Computed values

formula  symmetry  system  functional  V/N [Å³ per atom]
beryllium sulfide  P4₂/mnm  -  r²SCAN+D3(BJ)-ATM  14.9
CsKAgSb  P2₁/m  -3.6% biaxial strain in the (001) plane  vdW-DF-cx  35.7